First-principles data

compound & system & functional & remark & result \\
\hline
am-InGaZnO4 & O atom (neighbours Ga at 1.85 Å (which has 4 O), Zn at 1.89 Å (3 O), Zn at 1.98 Å (4 O); 3.93 Å from the defect) at an O vacancy (charge +2; the missing O was bonded to 2 Ga and 1 Zn; nearest metals Zn at 1.8 Å, Ga at 2.2 Å, Ga at 2.3 Å, Zn at 2.9 Å and Zn at 3.4 Å), spectrum broadened by 1 eV, photon energies calibrated using the experimental ZnO peak & r2SCAN with half a core hole & not checked against measurements; a learned potential made the glass & O K-edge XAS peak cross-section (1st of 2 peaks) 1.28 Mb; absolute height of the 2nd of 2 peaks in the oxygen K-edge absorption spectrum 0.63 Mb \\
CH3-functionalized a-SiO2 with 4.1 Si-CH3 sites per nm² & intact adsorbed Zr(NMe2)4, surface coverage 0.69 nm⁻² & r2SCAN on r2SCAN+rVV10 geometries & one small patch, and a learned potential made the glass & E_vac(with adsorbate) − E_vac(without adsorbate) 0.13 eV \\